Calculated properties

r²SCAN predicts that LaY2Mg3 intermetallic [#123] has a La local moment of -0.09 Bohr magnetons and an Y local moment of 0.05 Bohr magnetons.

r2SCAN+rVV10 gives C7H2BrCl2N [P21/c] a hole effective mass at 7° from the normal to the bc plane of 3.3 m_e and a hole effective mass mh* at 7° from [001] of 16 m_e.

r²SCAN gives Ge3TeSe2 [P3m1] a non-SOC r2SCAN band gap of 0.55 eV.

r2SCAN+U gives Cd2Fe3O8 [C2] a mean Bader atomic volume of cadmium of 15.0 Å3, a mean Bader atomic volume of iron of 7.0 Å3 and a mean Bader atomic volume of oxygen of 12.5 Å3.

r²SCAN gives V4Ge2N [#55] a V 3d projected DOS at the Fermi level (states/eV per V atom) of 0.76, a Ge 4s projected DOS at the Fermi level (states/eV per Ge atom) of 0.007, a Ge 4p projected DOS at the Fermi level (states/eV per Ge atom) of 0.10 and a N 2p projected DOS at the Fermi level (states/eV per N atom) of 0.046.

r²SCAN gives Ca2Pd3AgAl4 intermetallic [#115] an interband ε2 at 0.5 eV of 128, an interband ε2 at 0.75 eV of 68, an interband ε2 at 1 eV of 34, an interband ε2 at 1.25 eV of 21, an interband ε2 at 1.5 eV of 15 and an interband ε2 at 2 eV of 8.1.

r2SCAN+rVV10 gives C9H24Al2N2 [P2/c] an energy separation between the two highest valence bands of 0.00 eV.

r²SCAN predicts that C14 Laves phase ThMn2 [#194] has a spectral width of the hyperbolic regime of 0.00 eV and an average interband dielectric loss factor ε″ over the 800–2500 nm band of 58.

r2SCAN+rVV10 gives Ba3In4Bi2 [C2/m] a distance between nearest indium atoms of 2.83 Å, a minimum In–Bi interatomic distance of 3.06 Å, a minimum Ba–In interatomic distance of 3.45 Å and a minimum Ba–Bi interatomic distance of 3.51 Å.

In the lab, AgGaTe2 (chalcopyrite, I-42d) shows a band gap of 1.35 eV. HSE gives AgGaTe2 (silver gallium telluride) [#14] a computed VBM–CBM gap of 1.30 eV.

r²SCAN predicts that MgCu8In3 intermetallic [#156] has a bulk modulus B of 116 GPa.

r²SCAN gives calcium scandium platinum arsenide (Ca2ScPt7As3) [#119] a density of states at the Fermi level of 0.30 per eV per atom.

r²SCAN predicts that LaMgZn2Ga2 [P-3m1] has a minimum Zn–Ga interatomic distance of 2.52 Å, a minimum Mg–Zn interatomic distance of 2.90 Å and a minimum La–Ga interatomic distance of 3.21 Å.

r2SCAN+rVV10 gives Na4Ge2Te5 [#2] a convex hull distance ΔE_hull of 0.0 meV atom⁻¹, a cohesive energy of the solid of 2.99 eV/atom, a volumetric mass density of 4.33 g/cm^3 and a DFT+SOC formation energy of -0.698 eV/atom.

r²SCAN gives LuH3 (lutetium trihydride) [#165] an optical absorption per unit volume of a small spherical particle in water between 400 and 700 nm of 4.8 μm²/μm³ and an optical absorption per unit volume of a small spherical particle in water between 700 and 1350 nm of 0.05 μm²/μm³.

r²SCAN predicts that Sc8FeCu2 intermetallic [#12] has an average volume per atom of 20.0 Å3/atom.